Calculations on Ca5 Se6 Sr1 [C2/m, #12] with r²SCAN+rVV10 yield a shear modulus of 35.8 GPa, a Young's modulus of 87.5 GPa, a Poisson ratio of 0.22, a density of 3.97 g/cm³, a hydrostatic bulk modulus of 52.4 GPa and a universal anisotropy index of 0.43.
Calculations on Li7 O6 U1 [R3, #146] with r²SCAN+U yield an energy above hull of 19 meV/atom and a density of 4.47 g/cm³.
With r²SCAN+rVV10, we obtain for Bi2 Ca1 Cs2 Sr1 [P-4m2, #115] a nearest neighbours (Ca–Bi) of 3.31 Å, a nearest neighbours (Sr–Bi) of 3.31 Å and a nearest neighbours (Cs–Bi) of 3.90 Å.
With r²SCAN+rVV10, we obtain for Rb2YbMgBi2 [P-4m2] a mean Bader charge (Rb) of 0.71 e, a mean Bader charge (Yb) of 1.26 e, a mean Bader charge (Mg) of 1.39 e and a mean Bader charge (Bi) of -2.04 e.